Simulation summary

cubic LiNbRuGe in F$\bar{4}$3m / HSE / calculated E$_{g}$: 1.00 eV